DFT results

[r2SCAN+SOC] monoclinic monopotassium phosphoramidate (KPO₃NH₃) (space group P2₁/c): VB spin splitting = 0.00 meV, valence-band spin-splitting constant = 0.00 eV Å, CB spin splitting = 0.00 meV, coefficient α of the linear-in-k spin splitting in the conduction band = 0.00 eV Å
[r2SCAN+SOC] C16H16Cl2O2Sn (space group Cc): VB spin splitting = 3 meV, CB spin splitting = 1 meV
[r2SCAN+SOC] monoclinic H1 K1 S3 (space group P2₁): VB spin splitting = 0.00 meV, CB spin splitting = 0.00 meV
[r2SCAN+SOC] monoclinic B1 F4 N1 O2 (space group P2₁/c): VB spin splitting = 0.00 meV, valence-band spin-splitting constant = 0.00 eV Å, CB spin splitting = 0.00 meV, coefficient α of the linear-in-k spin splitting in the conduction band = 0.00 eV Å
[r2SCAN+SOC] tetragonal Ag1 In1 Se4 Si1 (space group I4̄): VB spin splitting = 13 meV, valence-band spin-splitting constant = 0.29 eV Å, CB spin splitting = 0.00 meV, coefficient α of the linear-in-k spin splitting in the conduction band = 0.08 eV Å
[r2SCAN+SOC] Y2CuAuO4 (space group P-6m2): VB spin splitting = 12 meV, CB spin splitting = 0.00 meV, coefficient α of the linear-in-k spin splitting in the conduction band = 0.07 eV Å
[r2SCAN+SOC] trigonal Br9 Cd2 Cs3 Pb1 (space group P3̄m1): VB spin splitting = 0.00 meV, valence-band spin-splitting constant = 0.00 eV Å, CB spin splitting = 0.00 meV, coefficient α of the linear-in-k spin splitting in the conduction band = 0.00 eV Å
[r2SCAN+SOC] hexagonal barium monoxide (BaO) (space group P6₃/mmc): VB spin splitting = 0.00 meV, valence-band spin-splitting constant = 0.00 eV Å, CB spin splitting = 0.00 meV, coefficient α of the linear-in-k spin splitting in the conduction band = 0.00 eV Å
[r2SCAN+SOC] orthorhombic Pd3 Rb2 S4 (space group Fddd): VB spin splitting = 0.00 meV, valence-band spin-splitting constant = 0.00 eV Å, CB spin splitting = 0.00 meV, coefficient α of the linear-in-k spin splitting in the conduction band = 0.00 eV Å
[r2SCAN+SOC] CsK2AlO3 (space group C2/m): VB spin splitting = 0.00 meV, valence-band spin-splitting constant = 0.00 eV Å, CB spin splitting = 0.00 meV, coefficient α of the linear-in-k spin splitting in the conduction band = 0.00 eV Å
[r2SCAN+SOC] KTlHg2F8 (space group P2/m): VB spin splitting = 0.00 meV, valence-band spin-splitting constant = 0.00 eV Å, CB spin splitting = 0.00 meV, coefficient α of the linear-in-k spin splitting in the conduction band = 0.00 eV Å
[r2SCAN+SOC] FrVOCl4 (space group C2): VB spin splitting = 4 meV, CB spin splitting = 1 meV
[r2SCAN+SOC] Pb2(C2O4)Br2 (space group C2/m): VB spin splitting = 0.00 meV, valence-band spin-splitting constant = 0.00 eV Å, CB spin splitting = 0.00 meV, coefficient α of the linear-in-k spin splitting in the conduction band = 0.00 eV Å
[r2SCAN+SOC] trigonal ordered Cs₀.₅Rb₁.₅CrO₄ (space group P3̄m1): VB spin splitting = 0.00 meV, valence-band spin-splitting constant = 0.00 eV Å, CB spin splitting = 0.00 meV, coefficient α of the linear-in-k spin splitting in the conduction band = 0.00 eV Å
[r2SCAN+SOC] Ca3Ce2ZrN6 (space group C2/m): VB spin splitting = 0.00 meV, valence-band spin-splitting constant = 0.00 eV Å, CB spin splitting = 0.00 meV, coefficient α of the linear-in-k spin splitting in the conduction band = 0.00 eV Å
[r2SCAN+SOC] Ag2GeS3 (space group P21/c): VB spin splitting = 0.00 meV, valence-band spin-splitting constant = 0.00 eV Å, CB spin splitting = 0.00 meV, coefficient α of the linear-in-k spin splitting in the conduction band = 0.00 eV Å
[r2SCAN+SOC] rhombohedral I6 O18 Rb2 Ti1 (space group R3̄): VB spin splitting = 0.00 meV, valence-band spin-splitting constant = 0.00 eV Å, CB spin splitting = 0.00 meV, coefficient α of the linear-in-k spin splitting in the conduction band = 0.00 eV Å
[r2SCAN+SOC] Li3InH6 (space group P21/c): VB spin splitting = 0.00 meV, valence-band spin-splitting constant = 0.00 eV Å, CB spin splitting = 0.00 meV, coefficient α of the linear-in-k spin splitting in the conduction band = 0.00 eV Å
[r2SCAN+SOC] triclinic C₂H₅KN₃O₃PS₂ (space group P1̄): VB spin splitting = 0.00 meV, valence-band spin-splitting constant = 0.00 eV Å, CB spin splitting = 0.00 meV, coefficient α of the linear-in-k spin splitting in the conduction band = 0.00 eV Å
[r2SCAN+SOC] Rb2PdTe2 (space group Immm): VB spin splitting = 0.00 meV, valence-band spin-splitting constant = 0.00 eV Å, CB spin splitting = 0.00 meV, coefficient α of the linear-in-k spin splitting in the conduction band = 0.00 eV Å
[r2SCAN+SOC] tetragonal Cu1 K1 O1 (space group I4/mmm): VB spin splitting = 0.00 meV, valence-band spin-splitting constant = 0.00 eV Å, CB spin splitting = 0.00 meV, coefficient α of the linear-in-k spin splitting in the conduction band = 0.00 eV Å
[r2SCAN+SOC] Cs4Ru2OCl10 (space group Pbca): VB spin splitting = 0.00 meV, valence-band spin-splitting constant = 0.00 eV Å, CB spin splitting = 0.00 meV, coefficient α of the linear-in-k spin splitting in the conduction band = 0.00 eV Å
[r2SCAN+SOC] orthorhombic Na2 O7 Si2 Zn2 (space group Ama2): VB spin splitting = 0.00 meV, CB spin splitting = 0.00 meV
[r2SCAN+SOC] C12H11NO4 (space group P-1): VB spin splitting = 0.00 meV, valence-band spin-splitting constant = 0.00 eV Å, CB spin splitting = 0.00 meV, coefficient α of the linear-in-k spin splitting in the conduction band = 0.00 eV Å
[r2SCAN+SOC] Cs3RbAu2H6 (space group P-3m1): VB spin splitting = 0.00 meV, valence-band spin-splitting constant = 0.00 eV Å, CB spin splitting = 0.00 meV, coefficient α of the linear-in-k spin splitting in the conduction band = 0.00 eV Å
[r2SCAN+SOC] monoclinic lead(II) iodate (Pb(IO₃)₂) (space group P2₁/c): VB spin splitting = 0.00 meV, valence-band spin-splitting constant = 0.00 eV Å, CB spin splitting = 0.00 meV, coefficient α of the linear-in-k spin splitting in the conduction band = 0.00 eV Å
[r2SCAN+SOC] monoclinic O15 Rb2 Si6 Ti1 (space group Cc): VB spin splitting = 0.00 meV, CB spin splitting = 0.00 meV
[r2SCAN+SOC] CsRbPdCl4 (space group Pmmm): VB spin splitting = 0.00 meV, valence-band spin-splitting constant = 0.00 eV Å, CB spin splitting = 0.00 meV, coefficient α of the linear-in-k spin splitting in the conduction band = 0.00 eV Å
[r2SCAN+SOC] BaCaReN3 (space group P63/mmc): VB spin splitting = 0.00 meV, valence-band spin-splitting constant = 0.00 eV Å, CB spin splitting = 0.00 meV, coefficient α of the linear-in-k spin splitting in the conduction band = 0.00 eV Å
[r2SCAN+SOC] trigonal Ce1 H1 N3 Th1 (space group P3m1): VB spin splitting = 39 meV, CB spin splitting = 36 meV
[r2SCAN+SOC] monoclinic Pb2 Rb2 S4 Sr1 (space group C2/m): VB spin splitting = 0.00 meV, valence-band spin-splitting constant = 0.00 eV Å, CB spin splitting = 0.00 meV, coefficient α of the linear-in-k spin splitting in the conduction band = 0.00 eV Å
[r2SCAN+SOC] monoclinic C₃H₈ClNO₄ (space group P2₁/c): VB spin splitting = 0.00 meV, valence-band spin-splitting constant = 0.00 eV Å, CB spin splitting = 0.00 meV, coefficient α of the linear-in-k spin splitting in the conduction band = 0.00 eV Å